Within HSE06's gap, shifted by Allen-Heine-Cardona theory (r2SCAN) and a learned potential's expansion (of a structure that only it relaxed), 2H-CuScO2 (P63/mmc) is found to have a band gap at 300 K, with r2SCAN's phonons of 3.29 eV.